Calculated properties

formula & space group & system & theory & net unpaired spin inside the atomic Voronoi polyhedron [electrons] \\
\hline
diamond cubic Si & - & germanium–cobalt defect pair (Ge_Si–Coᵢ), charge +1, spin 1, about C2v symmetry, nucleus: Si with 3 Si at 2.35 to 2.39 Å, 1 Ge at 2.43 Å and 1 Co at 2.44 Å, 2.44 Å from the atom with the most spin, mean of 2 alike & DD-PBE0 on HSE06 geometries & 0.042 \\
α-quartz SiO₂ & P3₂21, No. 154 & substitutional zinc on the silicon site (Zn_Si), charge -1, spin 1/2, about C2 symmetry, nucleus: Si with 4 O at 1.58 to 1.63 Å, 1.58 Å from the atom with the most spin, mean of 2 alike & PBEsol on HSE06 geometries & 0.002 \\
4H-SiC & - & nickel at an interstitial site (Niᵢ), 4H polytype, charge +1, spin 1/2, about Cs symmetry, nucleus: Si with 4 C at 1.85 to 2.00 Å and 1 Ni at 2.26 Å, 2.26 Å from the atom with the most spin & r2SCAN on HSE06 geometries & 0.019 \\
baddeleyite-type HfO₂ & - & fluorine–hydrogen defect pair (Fᵢ–Hᵢ), charge +1, spin 1/2, about C1 symmetry, nucleus: Hf with 7 O at 2.04 to 2.24 Å, 4.25 Å from the atom with the most spin & PBEsol on HSE06 geometries & 0.007 \\
beta-Si₃N₄ & - & titanium–hydrogen defect pair (Ti_Si–Hᵢ), charge -2, spin 1/2, about Cs symmetry, nucleus: Ti with 1 H at 1.78 Å and 4 N at 1.93 to 2.07 Å, part of the defect and with the most spin & DD-PBE0 on HSE06 geometries & 0.837 \\